{"compound": "alpha-Ga2O3", "space_group": "R-3c", "system": "As on O's site", "method": "DFT-HSE06", "remark": "a charge may not be stable; the host's gap may be too narrow; not checked against measurements", "transition level (5+/4+) above E_v [eV]": 2.38, "transition level (5+/4+) below E_c [eV]": 2.25, "transition level (4+/3+) above E_v [eV]": 2.60, "transition level (4+/3+) below E_c [eV]": 2.03}
{"compound": "reaction MoH2(Cp)* → MoH2* + (Cp)* on Si-terminated tetragonal MoSi2(112)", "method": "rev-vdW-DF2", "remark": "this method puts whole depositions too far uphill; the surface itself rearranges", "ΔE of reaction with adsorbates at infinite separation [eV]": 0.70}
{"compound": "bare (0001) face of ruthenium", "system": "inhibitor layer of (dimethylamino)dimethyl(3,3,3-trifluoropropyl)silane (bound by SiMe2(C2H4CF3)(NMe2) → SiC7H15NF3* + ½ H2), supercell area 1.57 nm², surface density 0.6 molecules per nm²", "method": "r2SCAN+rVV10", "mean C-Ru bond length to the surface [Å]": 2.31, "mean N-Ru bond length to the surface [Å]": 2.30, "mean Bader charge of the largest adsorbed fragment of a molecule [e]": -0.34, "Δμ per cell vs. the uninhibited surface (positive for positive end outward) [e Å]": 0.71}
{"compound": "transition state of the gas-phase oxidative addition Ru(chd)(CO)2 + HCl → RuH(chd)Cl(CO)2", "system": "singlet path, step 2 of 2; chd: 1,3-cyclohexadiene", "method": "ωB97X-D3(BJ)", "imag. freq. (abs. value) [cm^-1]": 725, "net Hirshfeld charge on the first reactant moiety [e]": 0.19}
{"compound": "amorphous InGaZnO4", "system": "O atom (neighbours Zn at 1.92 Å (which has 4 O), In at 2.06 Å (5 O), In at 2.18 Å (6 O); 2.48 Å from the defect) at interstitial H (charge 0; as H on metal; nearest metals Zn at 1.7 Å, Zn at 1.8 Å, In at 2.4 Å, Zn at 2.5 Å and In at 3.2 Å)", "method": "DFT-r2SCAN", "remark": "a learned potential made the glass; this form is never the stable one in HSE06", "¹⁷O Fermi contact term [MHz]": -19.9, "oxygen-17 principal hyperfine parameter A of smallest magnitude [MHz]": -1.0, "principal ¹⁷O HFCC (middle in magnitude) [MHz]": -1.6, "largest-magnitude principal value of the ¹⁷O hyperfine tensor [MHz]": -57.1}
{"compound": "hydroxylated α-Al2O3(0001), with 15.3 bridging OH per nm²", "system": "surface O atom (bonded to H and 2 Al, and to B of the adsorbate; donating 2 H bonds to O; 0.2 Å above the adsorbate-free surface's top heavy atom) beside intact adsorbed BF3, coverage 0.73 per nm²", "method": "PBEsol ΔSCF on r2SCAN+rVV10 geometries", "remark": "its lab check passed, but had no case like this", "O 1s XPS peak position on a binding-energy scale zeroed at the adsorbate-free surface's vacuum level and calibrated with one measured line [eV]": 537.17, "XPS chemical shift of O 1s from the substrate component [eV]": 2.83}
{"compound": "bare GaN(10-10) surface", "system": "ordered monolayer of the thiol C18H38S (R-SH → RS* + H*, R = octadecyl, H* on a surface anion), 4.06 molecules/nm², 2 per cell", "method": "BEEF-vdW on rev-vdW-DF2 geometries", "remark": "not checked against measurements", "reaction energy per molecule relative to the uncoated surface and gas-phase molecules (negative = favorable) [eV]": -3.58}
{"compound": "amorphous Si44N62H26 (a model of SiN:H at 20 at.% H concentration)", "system": "reaction Si-H + H2S → Si-SH + H2 of one molecule with one Si-H bond, for a single site chosen for its low-energy transition state, bond length 1.48 Å, the Si under attack bound to 1 H and 3 N and the departing H to 1 Si", "method": "r2SCAN+rVV10", "remark": "the glass is a bond-switching model", "ZPVE contribution to the reactant-complex energy (w.r.t. the infinitely separated molecule and glass) [eV]": 0.06}
{"compound": "HF* → F* + H* on F-precovered Ir(211) (14.6 F atoms/nm²)", "system": "periodic surface cell of 1.09 square nanometres", "method": "r2SCAN+rVV10//rev-vdW-DF2", "remark": "the same calculation in rev-vdW-DF2 missed its lab check on clean surfaces' barriers; the layer rearranges into a higher form than its reference, and a lower one may exist; the layer has a lower arrangement that the search missed; only an estimate, as no saddle converged", "reverse barrier height, E_b,rev, from products at infinite separation on the surface [eV]": 0.50}
{"compound": "reactant complex of the gas-phase ligand exchange Co(acac)2 + BH3 → CoH(acac) + BH2OC(CH3)(CHC(CH3)(O))", "system": "quartet; acac: acetylacetonate", "method": "PBE0-D3(BJ)//ωB97X-D3(BJ)", "remark": "not checked against measurements", "enthalpy relative to the separated reactants at 298 K [kJ/mol]": -94.3}
{"compound": "glassy SiO_x at x = 1.5 (Si44O66 structural model)", "system": "reaction Si-Si + HF → Si-F + H-Si of one molecule with one Si-Si bond, at one 2.37 Å bond picked for a low product, with the attacked Si bonded to 3 O and 1 Si, and the leaving Si to 2 O and 2 Si at angles of 99°, 109° and 117° to the bond", "method": "rev-vdW-DF2 on r2SCAN+rVV10 geometries", "remark": "not checked against measurements; the glass is a bond-switching model", "pre-reaction complex (PRC) formation energy from the free gas molecule and the empty glass host [eV]": -0.19}
{"compound": "amorphous Ga-Zn oxide (Ga:Zn = 1:1)", "system": "Ga atom (bonded to 4 O at 1.81 to 1.89 Å) (the lower in coupling of 2 such), defect-free, quenched sample 1", "method": "DFT-r2SCAN", "remark": "such values missed their lab check; a learned potential made the glass", "⁷¹Ga NMR quadrupolar coupling parameter C_Q [MHz]": 11.9, "quadrupolar asymmetry": 0.87}
{"compound": "Rh(211) with adsorbed RhCl", "method": "optB88-vdW//rev-vdW-DF2", "remark": "the same calculation in rev-vdW-DF2 missed its lab check", "formation energy referenced to solid Rh and gas-phase HCl and H2 [eV]": -1.20}
{"compound": "reaction SiH2(OH2)(g) + e⁻ → SiH2(g) + H2O⁺(g) + 2e⁻", "method": "B2GP-PLYP-D3(BJ)//ωB97X-D3(BJ)", "remark": "not checked against measurements", "thermodynamic threshold (T = 0 K) [eV]": 13.03}
{"compound": "Co(0001) (clean surface)", "system": "ordered monolayer of the carboxylic acid C13H26O2 (R-COOH → RCOO* + ½ H2, R = dodecyl), 5.44 molecules/nm², 2 per cell", "method": "optB88-vdW on rev-vdW-DF2 geometries", "remark": "this kind of calculation missed its lab check; such changes were mostly too negative; noisy by about 0.05 eV", "work function change upon coating [eV]": -1.55}
{"compound": "substitutional O_N in the a-ZrO2-based stack between TiN(001) electrodes, O excess 5.2 nm⁻²", "system": "outermost electrode layer at interface 1, site coordinated by 5 Ti, 8.6×10¹³ cm⁻²", "method": "DFT-PBEsol", "remark": "one site in one model; only its sign was checked against measurements", "ΔΦ_B,n (> 0 when the effective work function increases) [eV]": -0.03}
{"compound": "Mo(110) (clean surface)", "system": "ordered monolayer of the thiol C11H22S (R-SH → RS* + ½ H2, R = undec-10-enyl), 3.58 molecules/nm², 1 per cell", "method": "optB88-vdW on rev-vdW-DF2 geometries", "remark": "not checked against measurements; noisy by about 0.05 eV", "WF of the uncoated surface [eV]": 4.85}
{"compound": "4H-SiC(0001) with a single hydrogen atom chemisorbed on each first-layer Si atom", "system": "etch step (*C)SiH3 + H(g) → *C• + SiH4(g) (H• breaking the last Si-C back bond, from the Si side; once the site has reacted with 2 H2), lateral cell size: 0.98 nm²", "method": "RPBE//r2SCAN+rVV10", "remark": "not checked against measurements; may include the relief of strain in an etched pit; on the hexagonally stacked one of this polytype's two terraces; other bonds change too", "ΔE_rxn with reactants and products at infinite separation [eV]": -2.81, "final-state energy relative to the separated reactants (products still adsorbed) [eV]": -2.68, "E_des of the gaseous product [eV]": -0.13}
{"compound": "H:Si0.5Ge0.5(100)-(2×1) with both atoms of every dimer singly H-terminated", "system": "C atom (in CH3; bonded to 3 H, and to Si of the surface) of reacted AlMe3 (split into C2H6Al (on Ge) and CH3 (on Si)), surface coverage 0.82 nm⁻²", "method": "PBEsol ΔSCF on r2SCAN+rVV10 geometries", "remark": "its lab check passed, but had no case like this; one random arrangement of the alloy; other products may be lower", "C 1s XPS peak position on a binding-energy scale zeroed at the adsorbate-free surface's vacuum level and calibrated with one measured line [eV]": 288.82}
{"compound": "the aqueous cleavage of the Si-Br bond of SiH2(SiH3)-Br (a cluster model of silicon after a halogen's etch) by HF", "system": "3 further explicit waters, etchant at 1 mol/L, associative path", "method": "LC-ωPBE-D3(BJ)/SMD//B3LYP-D4", "remark": "this method missed its lab check; the change with temperature is unreliable; rough, as its top isn't a saddle", "log10 of the reaction rate per bond in 1/s from the Eyring equation at 80 °C with 1 M etchant": 6.3}
{"compound": "amorphous SiO2 with 4.1 OH per nm²", "system": "dimethylbis(methylcyclopentadienyl)hafnium adsorbed on a full inhibitor layer of bis(dimethylamino)dimethylsilane (bound by SiMe2(NMe2)2 + H* → SiC4H12N* + C2H7N; 2.1 per nm²), 1.45 nm² cell", "method": "transition-state theory on r2SCAN+rVV10", "remark": "not checked against measurements; one patch of a glass that a learned potential made; the slab has a lower form; with estimated vibrations", "Arrhenius parameter E_a of molecular desorption at 250 °C [eV]": 0.76, "base-10 logarithm of the Arrhenius A factor for non-dissociative desorption in s⁻¹ at 250 °C": 18.4, "base-10 logarithm of the rate constant for desorption of the intact molecule in s⁻¹ at 150 °C": 9.2, "base-10 logarithm of the rate constant for desorption of the intact molecule in s⁻¹ at 250 °C": 11.0, "base-10 logarithm of the rate constant for desorption of the intact molecule in s⁻¹ at 350 °C": 12.2}
{"compound": "gaseous SiH2FI⁺", "system": "doublet, cation of: fluoroiodosilane", "method": "ωB97X-D3(BJ)", "Hirshfeld charge on Si [e]": 0.56, "net charge on each H atom from Hirshfeld population analysis [e]": 0.00, "Hirshfeld charge on F [e]": -0.14, "Hirshfeld charge on I [e]": 0.58, "Hirshfeld atomic spin population of silicon": 0.03, "per-atom H Hirshfeld spin population": 0.01}
{"compound": "amorphous In-Ga-Zn-O (In:Ga:Zn = 1:2:1)", "system": "O atom (neighbours Ga at 1.80 Å (which has 3 O), Zn at 1.93 Å (4 O), In at 2.18 Å (6 O); 4.39 Å from the defect) at an O vacancy holding one H (charge 0; as H on metal; the missing O was bonded to 1 In and 2 Ga; nearest metals Ga at 1.9 Å, In at 2.1 Å, Ga at 2.6 Å, Zn at 2.7 Å and In at 3.3 Å)", "method": "DFT-r2SCAN", "remark": "a learned potential made the glass; this form is never the stable one in HSE06", "site-projected s spin magnetisation (PAW sphere) [electrons]": 0.003, "spin-up minus spin-down p occupancy of the atom's PAW sphere [electrons]": 0.038}
{"compound": "polar orthorhombic (Pca21) ZrO2 with La on 3.12% of the cation sites and Nb on 3.12% of the cation sites", "system": "stress-free, one quasi-random Zr30LaNbO64 cell, uniform polarization reversal with the polar and spacer layers swapping roles", "method": "r2SCAN+rVV10", "remark": "not checked against measurements", "ΔE(reversed − initial), same dopant site occupancy [meV per formula unit]": 0.4, "spontaneous polarisation along c, taken as half the switched charge [μC/cm²]": 52.6}